Simulation summary

## trigonal Al1 Ga2 P1 Sb2 [No. 156]
GGA-PBEsol results
lattice constant a: 4.180 Å
lattice constant c: 10.29 Å

## rhombohedral F4 Sn1 Sr1 [No. 166], substitutional O on the F site (O_F) (next to 3 Sn and 1 Sr), 1/16 substitution
GGA-PBEsol results
lattice constant a: 4.061 Å
lattice constant c: 19.92 Å
mean distance from the doped site to its 4 nearest neighbours: 2.351 Å
change in volume per atom: -1.456 %

## monoclinic Nb1 S3 Se1 Sn1 [No. 8]
r²SCAN+D3(BJ) results
lattice constant a: 13.41 Å
lattice constant b: 3.596 Å
lattice constant c: 13.13 Å
density: 4.641 g/cm³
mean distance to the nearest neighbour: 2.476 Å
β of the conventional cell: 119.1 °

## hexagonal ordered Hf0.5Zr0.5 [No. 187], substitutional Ta on the Hf site (Ta_Hf), 1/18 substitution
GGA-PBEsol results
lattice constant a: 3.164 Å
lattice constant c: 5.049 Å
mean distance from the doped site to its 12 nearest neighbours: 3.111 Å
change in volume per atom: -0.571 %

## wurtzite aluminum arsenide
r²SCAN results
lattice constant a: 4.005 Å
lattice constant c: 6.589 Å
density: 3.697 g/cm³
mean distance to the nearest neighbour: 2.456 Å
shortest distance between two atoms: 2.456 Å
experiment: AlAs (cubic, F-43m): density = 3.76 g/cm³ (300 K)

## tetragonal Fe1 Mn1 Ni2 [No. 99]
GGA-PBE results
lattice constant a: 2.467 Å
lattice constant c: 7.232 Å
density: 8.611 g/cm³
mean distance to the nearest neighbour: 2.466 Å
shortest distance between two atoms: 2.465 Å

## antiperovskite Sr3NSb [No. 221], substitutional Si on the Sb site (Si_Sb), 1/7 substitution
GGA-PBE results
lattice constant a: 5.204 Å
mean distance from the doped site to its 12 nearest neighbours: 3.627 Å
change in volume per atom: -0.671 %

## orthorhombic Al2 Ga1 O6 Sc1 [No. 44], substitutional P on the O site (P_O) (next to 2 Al and 1 Sc), 1/24 substitution
r²SCAN results
lattice constant a: 5.200 Å
lattice constant b: 7.663 Å
lattice constant c: 4.913 Å
mean distance from the doped site to its 3 nearest neighbours: 2.304 Å
change in volume per atom: 4.966 %

## rhombohedral zinc silicon nitride (ZnSiN2) [No. 160], substitutional Ga on the Si site (Ga_Si), (0001) biaxial strain ε_∥ = -1.6% (ordered-cell indexing), 1 of 7 sublattice sites
GGA-PBE results
lattice constant a: 3.040 Å
lattice constant c: 15.90 Å
mean distance from the doped site to its nearest neighbour: 1.851 Å
change in volume per atom: 0.597 %

## monoclinic O8 Ru3 W1 [No. 10]
GGA-PBE results
lattice constant a: 4.628 Å
lattice constant b: 3.059 Å
lattice constant c: 9.279 Å
density: 7.773 g/cm³
mean distance to the nearest neighbour: 1.949 Å
β of the conventional cell: 90.55 °

## monoclinic ordered Hf0.5Zr0.5N [No. 6]
r²SCAN results
lattice constant a: 5.584 Å
lattice constant b: 3.216 Å
lattice constant c: 7.906 Å

## WTiMoS6 [P3m1]
r²SCAN+D3(BJ) results
lattice constant a: 3.218 Å
lattice constant c: 18.22 Å

## CuGaS2 [R-3m]
r²SCAN results
lattice constant a: 3.525 Å
lattice constant c: 17.40 Å

## trigonal ordered Mg0.25Zn0.75O [No. 156], substitutional In on the Zn site (In_Zn) (site 1 of 3), 8.33% In-doped
GGA-PBE results
lattice constant a: 3.318 Å
lattice constant c: 10.63 Å
mean distance from the doped site to its 4 nearest neighbours: 2.117 Å
change in volume per atom: 2.630 %

## tetragonal La1 O8 Ta1 Ti2 [No. 119]
GGA-PBE results
lattice constant a: 7.094 Å
lattice constant c: 6.390 Å

## zincite (zinc oxide)
GGA-PBE results
lattice constant a: 3.279 Å
lattice constant c: 5.294 Å
density: 5.481 g/cm³
mean distance to the nearest neighbour: 1.999 Å
shortest distance between two atoms: 1.999 Å
experiment: a = 3.249, c = 5.205 Å (wurtzite, synthetic), density = 5.68 g/cm³ (zincite, specific gravity)

## KFeCl4 [P21/c]
r²SCAN results
lattice constant a: 7.306 Å
lattice constant b: 9.903 Å
lattice constant c: 12.14 Å

## Ti2NbRu4Al [R-3m], Pb substituting for Al, 1 in 4
GGA-PBE results
lattice constant a: 4.388 Å
lattice constant c: 21.57 Å
mean distance from the doped site to its 14 nearest neighbours: 2.907 Å
change in volume per atom: 1.802 %

## trigonal ordered W0.5Mo0.5S0.5Se1.5 [No. 156]
rev-vdW-DF2 results
lattice constant a: 3.267 Å
lattice constant c: 12.89 Å

## matlockite (PbFCl)
DFT-LDA results
lattice constant a: 4.015 Å
lattice constant c: 7.066 Å
density: 7.629 g/cm³
mean distance to the nearest neighbour: 2.666 Å
shortest distance between two atoms: 2.489 Å
experiment: a = 4.106, c = 7.23 Å (matlockite), density = 7.12 g/cm³ (matlockite, specific gravity)

## triclinic C5 Ge1 Si6 [No. 1]
GGA-PBEsol results
lattice constant a: 3.126 Å
lattice constant b: 6.487 Å
lattice constant c: 7.252 Å

## zinc metagermanate ilmenite
GGA-PBEsol results
lattice constant a: 4.989 Å
lattice constant c: 13.83 Å
experiment: a = 4.957, c = 13.86 Å (ilmenite type, high-pressure phase)

## Ni4TiGeO8 [F-43m]
GGA-PBEsol results
remark: not the ground state
lattice constant a: 8.233 Å

## monoclinic ordered Cd0.25Zn0.75O [No. 8], substitutional In on the Zn site (In_Zn) (site 5 of 6), 1/12 substitution
GGA-PBE results
lattice constant a: 12.45 Å
lattice constant b: 3.376 Å
lattice constant c: 11.82 Å
mean distance from the doped site to its 4 nearest neighbours: 2.112 Å
change in volume per atom: 2.207 %